First-principles data

With BLYP, we obtain for the (110) face of CuHfSc in I4mm, no. 107 (film thickness 4.4 Å) a N(E) within ~0.2 eV of EF of 1.057 states/eV per atom.

Calculations on a Fᵢ× center in ZnAg₂BaF₈ in P1̄, no. 2 (36-atom supercell, referenced to the pure elements) with r2SCAN+rVV10 (remark: doubtful: it includes the strain energy of another functional's geometry) yield a formation energy E_f of -1.5 eV.

Calculations on the (100) face of Pt₂CoW in I4/mmm, no. 139 (film thickness 3.8 Å) with HSE06 yield a N(E) within ~0.2 eV of EF of 0.413 states/eV per atom, a spin polarization P close to the Fermi level of -6.52 % and a largest local magnetic moment (spin contribution) of 2.080 Bohr magnetons.

Calculations on the (100) face of CuHfGe₂ in P4/nmm, no. 129 (film thickness 3.8 Å) with LDA yield a work function of 4.7 eV.

Calculations on TcAg₂Br₆ in R3̄, no. 148 with HSE03 yield a N(E) within ~0.2 eV of EF of 0.808 states/eV per atom.

With LDA, we obtain for a Zn_Ta center in 1T-TaS₂ in P3̄m1, no. 164 (dopant: Zn, 25%) a N(E) within ~0.4 eV of EF of 0.280 states/eV per atom.

With HSE03, we obtain for ordered Mg₀.₅Zn₀.₅Se in P3m1, no. 156 a calculated maximum gap around the Fermi energy of 2.580 eV and a calculated highest occupied to lowest unoccupied eigenvalue gap of 2.580 eV.

With HSE12s, we obtain for the (110) face of AgPd₄Ca₅ in P4/mmm, no. 123 (film thickness 5.0 Å) (remark: doubtful: it includes the strain energy of another functional's geometry) a specific surface energy of 0.6 J/m2.

Calculations on a Pb_Tl center in ReTl₂Cl₆ in Fm3̄m, no. 225 (site fraction 1/8) with LDA (remark: not the ground state) yield a net spin magnetisation per cell of 11 Bohr magnetons and a largest local magnetic moment (spin contribution) of 1.986 Bohr magnetons.

With optB88-vdW, we obtain for the (110) surface of TaMn in Pm-3m (10.7 Å film) (remark: doubtful: it includes the strain energy of another functional's geometry) a specific surface energy of 3.2 J/m2.

Calculations on a P_C center in ZrHf₄C₄ in I4/m, no. 87 (site fraction 1/16) with PBEsol yield a ΔE_sub of 0.3 eV.

With rVV10, we obtain for a P_S center (site 3 of 3) in PtTiS₃Se in P3m1, no. 156 (site fraction 1/12) a N(E) within ~0.4 eV of EF of 0.233 states/eV per atom.